According to DFT (LDA), Bi2 Pd1 (space group Pa-3, No. 205) has a formation energy of -0.19 eV/atom.
According to DFT (LDA), Mo3 Ti1 (space group P4/mmm, No. 123) has a density of states within about 0.2 eV of the Fermi level of 0.730 states/eV per atom, a mean Fermi velocity of 5.966 10⁵ m/s and an energy relative to the Immm structure of 32.56 meV/atom.
According to HISS, Al1 As1 B5 P5 (space group Pm, No. 6) has a calculated smallest direct gap of 0.957 eV.
At the DFT-PBEsol level, Ag3 Cr1 Te4 (space group P-43m, No. 215) shows a net magnetic moment of 0.14 μB/atom.
According to PET-OMat-S (machine-learned potential), Ga1 Zn1 Zr1 (space group F-43m, No. 216) has a lowest optical phonon at the zone centre (negative if imaginary) of 165.5 cm⁻¹.
According to DFT-r2SCAN, Au1 Ge2 In1 La1 (space group I-4m2, No. 119) has a resistivity times mean free path, ρλ (along c) of 12.37 10⁻¹⁶ Ω m².
At the WC level, K1 Rb3 Se2 (space group P-4m2, No. 115) shows a formation energy of -1.23 eV/atom.
At the DFT-r2SCAN level, C2 Sc3 (space group P-3m1, No. 164) shows a volume of 16.6 Å³/atom.
At the PET-MAD-S 1.6 (machine-learned potential) level, Ag1 Al2 As1 Te2 (space group I-4m2, No. 119) shows a shear modulus (Hill average) of 21.67 GPa, a Young's modulus (Hill average) of 57.05 GPa, an elastic constant C11 of 89.02 GPa, an elastic constant C12 of 23.44 GPa, an elastic constant C13 of 40.94 GPa and an elastic constant C33 of 78.09 GPa.
According to PET-OMat-S+D3(BJ) (machine-learned potential), Mo1 S2 Se6 W3 (space group P3m1, No. 156) has a lowest optical phonon at the zone centre (negative if imaginary) of 16.11 cm⁻¹.
At the r2SCAN+D4 level, Ca1 Li2 O1 Te1 (space group P4/mmm, No. 123) shows a formation energy of -1.93 eV/atom.
At the DFT (LDA) level, Cl3 Sn1 (space group C2/m, No. 12) (at 8 GPa) (remark: doubtful: the cells may differ in a second way, such as a distortion that only some of them made, so their differences needn't come from the stated change) shows a calculated smallest direct gap of 1.523 eV.
At the DFT-HSE06 level, Ba1 Bi2 Sr2 (space group P-3m1, No. 164) (remark: without LO-TO splitting) shows a highest zone-center phonon frequency of 121 cm-1.
At the rVV10 level, As2 Sn1 Te4 (space group R-3m, No. 166) shows an elastic constant C44 of 32.71 GPa and a Poisson's ratio (Hill average) of 0.248.
According to revTPSS, CaAlNbIr2 (space group I-4m2) has a calculated band gap of 0.00 eV.
At the PBEsol+D3(BJ) level, Ba4 Ge1 Si1 Te8 (space group Pm, No. 6) shows a hole mass (harmonic mean over directions) of 0.330 m_e.
At the DFT-HSE06 level, Ge2 Mg2 N1 P3 (space group C2, No. 5) (remark: doubtful: it includes the strain energy of another functional's geometry) shows a formation energy of -0.36 eV/atom.
According to PET-OMat-S (machine-learned potential), Al2 Ca1 Ni3 (space group P6/mmm, No. 191) has a shear modulus (Hill average) of 62.99 GPa, a Young's modulus (Hill average) of 157.7 GPa, an elastic constant C11 of 171.1 GPa, an elastic constant C12 of 53.54 GPa, an elastic constant C13 of 72.39 GPa and an elastic constant C33 of 227.7 GPa.
According to DFT-r2SCAN, TaTe4 (tantalum tetratelluride) (space group P4/mcc, No. 124) (+1.6% uniaxial strain along [001], other dimensions held) has a mean distance to the nearest neighbour of 2.899 Å, a shortest distance from Ta to its first shell of neighbours of 2.899 Å and a longest distance from Ta to its first shell of neighbours of 2.899 Å.
According to DFT-HSE06, In4 P4 Se1 Zn1 (space group R3m, No. 160) has a formation energy of -0.43 eV/atom.
At the DFT-PBEsol level, Rb2TlInO4 (space group P2/m) (+2% biaxial strain in the (010) plane) (remark: without LO-TO splitting) shows a highest zone-center phonon frequency of 439 cm-1.
At the DSH level, At3 Cs1 Rb2 (space group P-3m1, No. 164) shows a calculated band gap of 5.49 eV.
At the EAM (force field) level, Pt1 Ta1 (space group P4/nmm, No. 129) (+1.5% biaxial strain in the (100) plane) shows a lowest optical phonon at the zone centre (negative if imaginary) of 85.72 cm⁻¹.
According to DFT-HSE06, S5 Se1 W2 Zr1 (space group Cm, No. 8) (remark: doubtful: it includes the strain energy of another functional's geometry) has a formation energy of -0.92 eV/atom.